Calculated properties

1. MgCu5Au7 in Imm2: r2SCAN unscreened plasma energy of free electrons 6.36 eV, least unscreened plasma energy over polarisations 6.23 eV, plasmonic quality −ε1/ε2 at 633 nm 1.4, sunlight absorbed by an opaque piece 23 %, daylight through a 10 nm film 38 %, width of hyperbolic range 0.00 eV
2. Ba2Au4InSi3 in P-4m2: r2SCAN unscreened plasma energy of free electrons 4.97 eV, least unscreened plasma energy over polarisations 4.39 eV, lowest plasmon 11.97 eV, plasmonic quality −ε1/ε2 at 633 nm 0.13, sunlight absorbed by an opaque piece 40 %, daylight through a 10 nm film 30 %
3. Mg3HfZr12 in P4/mmm: r2SCAN unscreened plasma energy of free electrons 2.46 eV, least unscreened plasma energy over polarisations 2.06 eV, lowest plasmon 15.88 eV, plasmonic quality −ε1/ε2 at 633 nm 0.27, sunlight absorbed by an opaque piece 36 %, daylight through a 10 nm film 23 %
4. tetragonal Sn2Ga2Au7Ag in I4/mmm: r2SCAN unscreened plasma energy of free electrons 5.25 eV, least unscreened plasma energy over polarisations 3.52 eV, lowest plasmon 9.85 eV, plasmonic quality −ε1/ε2 at 633 nm 1.2, sunlight absorbed by an opaque piece 22 %, daylight through a 10 nm film 24 %
5. tetragonal ZnPtNi2 in I-4m2: r2SCAN unscreened plasma energy of free electrons 5.51 eV, least unscreened plasma energy over polarisations 5.26 eV, plasmonic quality −ε1/ε2 at 633 nm 0.41, sunlight absorbed by an opaque piece 34 %, daylight through a 10 nm film 19 %, width of hyperbolic range 0.00 eV
6. tetragonal GaZn2Pt9 in P4/mmm: r2SCAN unscreened plasma energy of free electrons 5.38 eV, least unscreened plasma energy over polarisations 4.81 eV, sunlight absorbed by an opaque piece 35 %, daylight through a 10 nm film 12 %, width of hyperbolic range 0.00 eV, mean interband ε2 from 800 to 2500 nm 33
7. rhombohedral AlNi8La3 in R3m: r2SCAN unscreened plasma energy of free electrons 2.28 eV, least unscreened plasma energy over polarisations 1.72 eV, lowest plasmon 13.10 eV, sunlight absorbed by an opaque piece 41 %, daylight through a 10 nm film 20 %, width of hyperbolic range 0.00 eV
8. Y4Ru2In5 in P2/m: r2SCAN unscreened plasma energy of free electrons 3.83 eV, least unscreened plasma energy over polarisations 2.92 eV, lowest plasmon 12.88 eV, plasmonic quality −ε1/ε2 at 633 nm 0.47, sunlight absorbed by an opaque piece 35 %, daylight through a 10 nm film 32 %
9. orthorhombic Cu2Pd3La2 in Cmcm: r2SCAN unscreened plasma energy of free electrons 2.99 eV, least unscreened plasma energy over polarisations 2.53 eV, lowest plasmon 10.30 eV, plasmonic quality −ε1/ε2 at 633 nm 0.05, sunlight absorbed by an opaque piece 45 %, daylight through a 10 nm film 30 %
10. hexagonal Ga3Zn6Ba2 in P-62m: r2SCAN unscreened plasma energy of free electrons 3.60 eV, least unscreened plasma energy over polarisations 2.55 eV, lowest plasmon 10.88 eV, plasmonic quality −ε1/ε2 at 633 nm 0.17, sunlight absorbed by an opaque piece 38 %, daylight through a 10 nm film 25 %
11. BaRh3 in R-3m: r2SCAN unscreened plasma energy of free electrons 3.00 eV, least unscreened plasma energy over polarisations 1.99 eV, lowest plasmon 10.66 eV, plasmonic quality −ε1/ε2 at 633 nm 0.29, sunlight absorbed by an opaque piece 35 %, daylight through a 10 nm film 21 %
12. tetragonal Ir6TaZr in P4/mmm: r2SCAN unscreened plasma energy of free electrons 5.60 eV, lowest plasmon 14.04 eV, sunlight absorbed by an opaque piece 42 %, daylight through a 10 nm film 17 %, width of hyperbolic range 0.00 eV, mean interband ε2 from 800 to 2500 nm 30